DFT results

Task: estimate the LAK ΔSCF on r2SCAN geometries result for a Ga atom (neighbours O at 1.79, 1.81, 1.84 and 1.90 Å; nearest metal Ga at 2.94 Å) in InGaZnO$_4$ (amorphous, quench rate = 3 K/ps) (defect-free, melt-quenched sample 3) (remark: not checked against measurements; a learned potential made the glass).
Answer: XPS chemical shift ΔE$_b$ of the Ga 2p level relative to its mean in the defect-free film -0.27 eV

Task: estimate the r2SCAN ΔSCF result for the Va$_{\mathrm{O}}$–Sn$_{\mathrm{Ga}}$ center in beta-Ga$_2$O$_3$ (charge +1, on the O site with 3 Ga at 1.84 to 1.94 Å and the Ga site with 4 O at 1.84 to 1.87 Å, atom: Ga with 5 O at 1.91 to 2.03 Å, 2.1 Å from the defect) (remark: such values missed their lab check, which had only other elements).
Answer: Ga 2p core-level shift relative to the same site in the perfect crystal 0.65 eV, Ga 2p core-level shift with respect to the site-averaged pristine bulk value 0.61 eV, Ga 2p initial-state CLS vs. the equivalent site in defect-free bulk 0.89 eV and final-state contribution to the Ga 2p core-level shift relative to the same site in the perfect crystal -0.24 eV